First-principles data

[B3LYP] ScSiGeTaO8 (space group I-4m2), +2.4% biaxial strain in the (001) plane: calculated E_g^dir = 5.863 eV